Computed values

crystal & space group & system & functional & result \\
\hline
Pb₃Co₂Ge₄O₁₄ & P1, #1 & - & PBE+U & lattice parameter a 4.943 angstrom; unit-cell parameter b 8.636 angstrom; unit-cell parameter c 8.643 angstrom \\
TiZrPTe₂ & - & two-dimensional crystal & DFT-PBEsol & lattice parameter a 3.681 angstrom; mean nearest-neighbor separation 2.636 angstrom; vertical distance between the top and bottom atoms 6.456 angstrom; minimum distance from Ti to its nearest neighbors 2.473 angstrom; first-shell Ti bond distance (max.) 2.774 angstrom \\
Ti₂ZrSnO₈ & I4̄, #82 & -2.4% uniaxial strain parallel to [001] & DFT-PBEsol & lattice parameter a 4.955 angstrom; unit-cell parameter c 10.26 angstrom; mass density 5.715 g/cc; mean nearest-neighbor separation 1.898 angstrom; minimum distance from Ti to its nearest neighbors 1.847 angstrom; first-shell Ti bond distance (max.) 1.859 angstrom \\
Pb₂InVO₆ & P4/mmm, #123 & pressure: 4 GPa & DFT-PBE & lattice parameter a 4.049 angstrom; unit-cell parameter c 7.988 angstrom; mass density 8.575 g/cc; mean nearest-neighbor separation 2.109 angstrom; average of the 6 shortest interatomic distances from the In site 2.086 angstrom \\